Computed values

| crystal | case | theory | remark | shortest bond length Ta-Cl [Å] | longest bond length Ta-Cl [Å] | shortest bond length Ta-Mo (to the surface) [Å] | longest bond length Ta-Mo (to the surface) [Å] | height above the adsorbate-free surface's top heavy atom [Å] |
|---|---|---|---|---|---|---|---|---|
| clean (110) surface of molybdenum | Ta atom (in Cl3Ta; bonded to 3 Cl, and to 4 Mo of the surface) of reacted TaCl5 (split into Cl3Ta (on Mo) and 2 × Cl (on Mo)), coverage 0.89 per nm² | r2SCAN+rVV10 | other products may be lower | 2.32 | 2.47 | 2.68 | 3.04 | 2.2 |